First-principles data

With HISS, we obtain for a Si vacancy near the interface of SiO2 on Si(111) (4.9 Å into the Si from interface 1, at a site bonded to 4 Si) (remark: one site in one model; a nearby site is lower; a lower state of another sort isn't counted; the same calculation in HSE06 missed its lab check) an Et − Ev (+1/0), Si of 0.26 eV and an Et − Ev (0/-1), Si of 0.97 eV.

Calculations on an O vacancy near the interface of HfO2/SiO2 on the Si(001) substrate (0.9 Å into the amorphous HfO2 from interface 3, the second SiO2/HfO2 interface, bonded to 2 hafnium and 1 silicon atoms) with HISS (remark: one site in one model; one charge is only metastable; the same calculation in HSE06 missed its lab check) yield an Et − Ev (+1/0), Si of -0.04 eV.